Calculated properties

r²SCAN+rVV10 gives rubidium dibromoiodide (space group #11) a formation energy of -1.05 eV per atom.

DFT-r2SCAN predicts that Ca2YOF5 (space group P3m1) has a formation energy of -4.21 eV per atom.